DFT results

Sc on Si's site at the Si core of the 90° Shockley partial in SiC (space group F-43m) (Burgers vector 1/6⟨112⟩, line along ⟨110⟩, glide plane (111), core structure: glide set, with the double-period reconstruction, one defect per 12.3 Å of line) was studied in HSE06 on r²SCAN geometries (remark: the same calculation in r2SCAN missed its lab check in Si), where its defect–dislocation binding energy at midgap E_F, q = +1 at the core and q = -1 in the bulk, positive for attraction equals 2.52 eV, its binding energy to the dislocation in charge state 0 (positive = attractive) equals 2.70 eV and its binding energy to the dislocation in charge state -1 (positive = attractive) equals 1.48 eV. Within HSE06 on r²SCAN geometries, substitutional Pt on the Si site at a perfect screw dislocation in Si (space group Fd-3m) (Burgers vector 1/2⟨110⟩, line along ⟨110⟩, core structure: glide set, reconstructed with a double period, one defect per 15.4 Å of line) (remark: the same calculation in r2SCAN missed its lab check) is found to have a binding energy to the dislocation in charge state 0 (positive = attractive) of 1.65 eV.